First-principles data

- Bi₂WO₆ (P4₂/mnm, #136), holes: r²SCAN + SOC highest power factor normalised by the relaxation time at room temperature with a Seebeck coefficient of magnitude no less than 100 microvolts per K 7.6 ×10¹⁰ W/(m K² s)